DFT results

Crystal & Symmetry & Method & Incompressibility [GPa] \\
\hline
Pd5Al6 & P-3m1 & DFT (r2SCAN) & 153 \\
Sr8V6O19 & Pmmm & DFT (r2SCAN) & 156 \\
ScFeSi & Pnma & r2SCAN+rVV10 & 113 \\
LaPd6Si4 & P-6m2, No. 187 & DFT (LDA) & 185 \\
YCuIn2 & I4/mmm & r2SCAN+rVV10 & 75 \\
KAg2In3 & Cmcm, No. 63 & DFT (r2SCAN) & 41 \\
Hf3C2 & Fddd, No. 70 & r2SCAN+rVV10 & 184 \\
SrCdSb & C2/m, No. 12 & r2SCAN+rVV10 & 40 \\
Hf3ZrN & Cm, No. 8 & DFT (r2SCAN) & 140 \\
Pt8Ga7Sn8Te & F-43m, No. 216 & DFT (r2SCAN) & 112 \\
MgRhSn4 & I4/mcm & DFT (r2SCAN) & 70 \\
Pt8Al & I4/mmm, No. 139 & DFT (r2SCAN) & 262 \\
La3CuSi2 & Pnma, No. 62 & r2SCAN+rVV10 & 56 \\
ZnH6C5O4 & P2/c, No. 13 & r2SCAN+rVV10 & 20 \\
chalcostibite-type copper antimony diselenide & - & DFT (r2SCAN) & 43 \\
Tl2Ti2O5 & C2/m, No. 12 & DFT (r2SCAN) & 72 \\